Calculations on GdSnN (space group P4/nmm) (at 1 GPa) with WC yield a DOS near EF (about ±0.2 eV) of 0.481 states/eV per atom, a spin polarization ratio near the Fermi energy of 18.69 % and a maximum spin magnetic moment on a single atom of 6.794 Bohr magnetons.
As measured, unstrained NbS2 (2H, P63/mmc) has a band gap of 0 eV (a metal, no gap). With rVV10, we obtain for 2H-NbS2 ((0001)-plane biaxial strain: +1.2%) a theoretical band gap of 0.00 eV.
With hybrid DFT (HSE06), we obtain for Ag3VTe4 (space group P-43m) (-2% biaxial strain in the (110) plane) (remark: without LO-TO splitting) a highest optical phonon frequency at Γ of 272 cm⁻¹.
With DFT (r2SCAN), we obtain for CsIBr2 (space group R-3m) a theoretical band gap of 2.15 eV.
Calculations on BaAg3Ge (space group I4mm) with PET-OMAD-S (machine-learned potential) yield a bulk modulus K of 60 GPa.
Calculations on InGa2TeSe2 (space group P3m1) ((0001)-plane biaxial strain: +2.4%) with rVV10 yield a strain energy Es of 7.714 meV/atom and an average of the two in-plane principal stresses (tension taken as positive) of 1.694 GPa.
Calculations on RuTeF (space group P3m1) with r²SCAN+rVV10 yield an enthalpy of formation of -0.65 eV/atom.
Calculations on Ca3MgAg2 (space group P4/mmm) with DFT (LDA) yield a DOS near EF (about ±0.2 eV) of 0.829 states/eV per atom.
With DFT-PBEsol, we obtain for In5AlP4Sb2 (space group P3m1) (-0.75% [1-100] uniaxial strain) a strain energy Es of 0.356 meV/atom and a σ (uniaxial, tension positive) of -0.536 GPa.
With DFT (LDA), we obtain for Hf4IrAu (space group P4/mmm) (+1% [001] uniaxial strain) a DOS near EF (about ±0.2 eV) of 0.506 states/eV per atom, a strain energy Es of 0.572 meV/atom and a σ (uniaxial, tension positive) of 1.075 GPa.
Calculations on MgZn2C3N6 (space group C2/m) with hybrid DFT (HSE06) yield a theoretical band gap of 3.78 eV.
With DFT (r2SCAN), we obtain for NbAl4 (space group R-3m) a ρab (phonon-limited, 300 K) of 11.80 uOhm cm, a c-axis electron-phonon resistivity at 300 K of 26.29 uOhm cm, a λ of 0.618 and an electronic mean free path at T = 300 K of 7.149 nm.
Calculations on CoPt2NiAl4 (space group Cmmm) with DFT-PBEsol yield an enthalpy of formation of -0.78 eV/atom.
Calculations on MgTlO6I (space group P312) with DFT-PBEsol yield an elastic tensor component C33 of 166.0 GPa, an elastic tensor component C44 of 38.95 GPa, a polycrystalline Poisson's ratio ν (Hill average) of 0.319, a longitudinal sound velocity vl (polycrystalline) of 5.269 km/s, a transverse sound velocity vt of the polycrystalline aggregate of 2.717 km/s and a Debye temperature from elastic constants of 393.6 K.
Calculations on TaNbMo3 (space group R3m) with MACE-MPA-0 (machine-learned potential) yield an enthalpy of formation of -0.14 eV/atom.
Calculations on YTa2Si2C (space group P4/mmm) (at the lattice parameters of YMo2Si2C) with optB88-vdW yield a theoretical band gap of 0.00 eV.